First-principles data

Crystal; System; Functional; Remark; Result
Pt cluster with 6 atoms on a free-standing MoS2 single layer containing V_S at one in 16 top S sites; lowest form found, unreacted with the surface; PBEsol; "the same calculation in r2SCAN+rVV10 missed its lab check; the program warned about an electronic state"; per-atom atomisation energy of the adsorbed cluster into gas-phase atoms, leaving the clean slab 5.02 eV
a 6-atom Cu cluster on Si(100)-(2×1), with one OH and one H on each dimer, and every OH on the same side of the row; lowest form found, unreacted with the surface; HSE06+D3(BJ)//r2SCAN+rVV10; "the same calculation in r2SCAN+rVV10 missed its lab check; an atom lies within the surface; rests on an intact structure that is metastable against reacting with the surface"; "per-atom atomisation energy of the adsorbed cluster into gas-phase atoms, leaving the clean slab 2.46 eV; energy to split into supported clusters of 4 and 2 atoms 1.03 eV"